DFT results

Formula  Symmetry  System  Functional  Remark  Result
ZrSnO$_4$  Cmmm  at 8 GPa  rigid-ion Morse (force field)  -  frequency of the lowest Γ-point optical mode (negative values denote imaginary frequencies) 128.5 cm⁻¹
YTaO4  I41/amd  -  PET-OMAD-S (machine-learned potential)  -  bulk modulus K 134 GPa
Na2ZnGeS3Te  Cm  -  DD-r²SCANH  -  calculated direct gap E$_g$,dir 2.399 eV
AgRhPdZn  F$\bar{4}$3m  -  rSCAN  -  formation energy from the elements -0.1 eV atom⁻¹
NbRh$_2$  Cmcm  in the WRh$_2$ lattice  GGA-PBEsol  -  frequency of the lowest Γ-point optical mode (negative values denote imaginary frequencies) 107.4 cm⁻¹
HfCo$_2$In  Fm$\bar{3}$m  -  PBEsol+SOC  -  total magnetic moment per atom 0.3 Bohr magnetons per atom
BaSbBi  Cmmm  at 4.5 GPa  r²SCAN+rVV10  doubtful  density of states N(E) averaged over approximately E$_F$ ± 0.2 eV 0.314 states/eV per atom
MgLa2SiO6  R-3  -  LDA+U  -  calculated direct gap E$_g$,dir 4.097 eV
AgGaP$_2$S$_6$  C2  -  optB88-vdW  -  calculated energy band gap 0.7 eV
LiAgB$_2$S$_4$  I$\bar{4}$  -  rMS-RPBEl  -  formation energy from the elements -0.5 eV atom⁻¹
ordered Rb$_{0.6}$Li$_{0.4}$I  Immm  -  HSE  -  a-axis length 4.588 Å; b-axis length 6.263 Å; lattice constant c 27.30 Å; D$_{calc}$ 3.830 g/cm^3; average nearest-neighbor distance 3.198 Å; average distance from Li to its 5 nearest neighbors 2.934 Å
Mg2Cd2Se2TeS  P1  -  PET-OMat-S+D3(BJ) (machine-learned potential)  without LO-TO splitting  highest-frequency Γ mode without LO–TO splitting 334 cm⁻¹
Hf$_2$RhAu$_3$  P4mm  uniaxial strain ε = -1% along [110]  r²SCAN  -  density of states N(E) averaged over approximately E$_F$ ± 0.2 eV 0.420 states/eV per atom; energy relative to the unstrained structure 1.489 meV per atom; uniaxial stress (tension positive) -2.604 GPa
Sr2AgAl  Amm2  -  MACE-MPA-0 (machine-learned potential)  -  volume 33 Å³/atom
ordered Mg$_{0.75}$Hg$_{0.25}$S  Cmmm  -  HSE  -  calculated direct gap E$_g$,dir 1.152 eV
SrMgHfPt2  I-4m2  -  HSE  -  elastic modulus C$_{33}$ 138.6 GPa; elastic modulus C$_{44}$ 22.63 GPa; Poisson's ratio ν$_H$ in the Hill approximation 0.347; v$_L$ (polycrystal) 3.559 km s⁻¹; transverse acoustic velocity v$_T$ in polycrystalline form 1.724 km s⁻¹; θ$_D$ from the mean sound velocity 204.0 K